Calculated properties

cubic barium zirconium oxide, neutral vacancy on the barium sublattice (V_Ba), 35-atom cell; PBEsol; net spin moment of the cell 2 μB; largest spin moment on one atom 0.120 μB